Computed values

We ran r²SCAN+rVV10 on YSr₃SbTe₃ (P4/mmm, #123) and found that its formation energy is -1.81 eV/atom.